First-principles data

| Compound | Functional | Remark | Result |
|---|---|---|---|
| non-crystalline In2O3-Ga2O3 (molar ratio 55:45) | r²SCAN+rVV10 | a learned potential made the glass | harmonic heat capacity at 100 K 0.178 J g⁻¹ K⁻¹; harmonic heat capacity at 150 K 0.260 J g⁻¹ K⁻¹; harmonic heat capacity at 200 K 0.324 J g⁻¹ K⁻¹; harmonic heat capacity at 250 K 0.372 J g⁻¹ K⁻¹; harmonic heat capacity at room temperature 0.406 J g⁻¹ K⁻¹; harmonic heat capacity at 400 K 0.449 J g⁻¹ K⁻¹ |
| non-crystalline Ge15As27Te15Se43 (at.%) | r²SCAN+rVV10 | a learned potential made the glass | harmonic heat capacity at 500 K 0.291 J g⁻¹ K⁻¹; harmonic heat capacity at 600 K 0.292 J g⁻¹ K⁻¹ |
| non-crystalline SiO2–MgO–GeO2 (66 mol% SiO2, 20 mol% MgO, 14 mol% GeO2) | r²SCAN+rVV10 | a learned potential made the glass; the cells have voids | harmonic heat capacity at 500 K 0.902 J g⁻¹ K⁻¹; harmonic heat capacity at 600 K 0.955 J g⁻¹ K⁻¹ |
| non-crystalline ZnO–SnO2–HfO2 (80 mol% ZnO, 12 mol% SnO2, 8 mol% HfO2) | r²SCAN+rVV10 | a learned potential made the glass | harmonic heat capacity at 500 K 0.500 J g⁻¹ K⁻¹; harmonic heat capacity at 600 K 0.514 J g⁻¹ K⁻¹ |
| amorphous Hf76Si17Al7 oxide | r²SCAN+rVV10 | a learned potential made the glass | harmonic heat capacity at 500 K 0.370 J g⁻¹ K⁻¹; harmonic heat capacity at 600 K 0.385 J g⁻¹ K⁻¹ |
| non-crystalline Ge45Te50Se5 (at.%) | r²SCAN+rVV10 | a learned potential made the glass | harmonic heat capacity at 100 K 0.195 J g⁻¹ K⁻¹; harmonic heat capacity at 150 K 0.221 J g⁻¹ K⁻¹; harmonic heat capacity at 200 K 0.232 J g⁻¹ K⁻¹; harmonic heat capacity at 250 K 0.238 J g⁻¹ K⁻¹; harmonic heat capacity at room temperature 0.241 J g⁻¹ K⁻¹; harmonic heat capacity at 400 K 0.244 J g⁻¹ K⁻¹ |
| non-crystalline C90Si10 (mass density 2.062 g cm⁻³) | r²SCAN+rVV10 | a learned potential made the glass | harmonic heat capacity at 500 K 1.19 J g⁻¹ K⁻¹; harmonic heat capacity at 600 K 1.33 J g⁻¹ K⁻¹ |
| non-crystalline HfO2–TiO2–SiO2–Al2O3 (45.4 mol% HfO2, 25.9 mol% TiO2, 20.5 mol% SiO2, 8.1 mol% Al2O3) | r²SCAN+rVV10 | a learned potential made the glass | harmonic heat capacity at 100 K 0.153 J g⁻¹ K⁻¹; harmonic heat capacity at 150 K 0.238 J g⁻¹ K⁻¹; harmonic heat capacity at 200 K 0.307 J g⁻¹ K⁻¹; harmonic heat capacity at 250 K 0.362 J g⁻¹ K⁻¹; harmonic heat capacity at room temperature 0.404 J g⁻¹ K⁻¹; harmonic heat capacity at 400 K 0.460 J g⁻¹ K⁻¹ |
| amorphous Al60La33Mg7 oxynitride with 21% N | r²SCAN+rVV10 | a learned potential made the glass | harmonic heat capacity at 100 K 0.189 J g⁻¹ K⁻¹; harmonic heat capacity at 150 K 0.291 J g⁻¹ K⁻¹; harmonic heat capacity at 200 K 0.375 J g⁻¹ K⁻¹; harmonic heat capacity at 250 K 0.441 J g⁻¹ K⁻¹; harmonic heat capacity at room temperature 0.491 J g⁻¹ K⁻¹; harmonic heat capacity at 400 K 0.558 J g⁻¹ K⁻¹ |
| non-crystalline ZrO2–PbO–BaO (58 mol% ZrO2, 37 mol% PbO, 5 mol% BaO) | r²SCAN+rVV10 | a learned potential made the glass | harmonic heat capacity at 100 K 0.156 J g⁻¹ K⁻¹; harmonic heat capacity at 150 K 0.219 J g⁻¹ K⁻¹; harmonic heat capacity at 200 K 0.266 J g⁻¹ K⁻¹; harmonic heat capacity at 250 K 0.298 J g⁻¹ K⁻¹; harmonic heat capacity at room temperature 0.322 J g⁻¹ K⁻¹; harmonic heat capacity at 400 K 0.350 J g⁻¹ K⁻¹ |
| non-crystalline ZnO–Al2O3–In2O3 (88.9 mol% ZnO, 8.3 mol% Al2O3, 2.8 mol% In2O3) | r²SCAN+rVV10 | a learned potential made the glass | harmonic heat capacity at 500 K 0.592 J g⁻¹ K⁻¹; harmonic heat capacity at 600 K 0.610 J g⁻¹ K⁻¹ |
| amorphous Si59B41 oxide | r²SCAN+rVV10 | a learned potential made the glass; the cells have voids | harmonic heat capacity at 500 K 1.05 J g⁻¹ K⁻¹; harmonic heat capacity at 600 K 1.13 J g⁻¹ K⁻¹ |